First-principles data

r²SCAN+U predicts that F9Ni2PbTl3 (space group P-3m1) has a NN Ni–F separation of 1.98 Å, a NN Pb–F separation of 2.42 Å and a NN Tl–F separation of 2.85 Å.